We ran PBEsol on ordered Mg0.4Zn0.6O in R3m ((10-10) biaxial strain, ε = -1%) and found that its average volume per atom is 12 Å³/atom.
When TiVGe4 in F222 is calculated with PBEsol, the average volume per atom is 15 Å³/atom.